DFT results

Crystal	Space group	Functional	Lattice thermal conductivity in r2SCAN at 300 K in the best direction [W/(m K)]
TlLa2VMo2O12	P-1	r²SCAN	0.93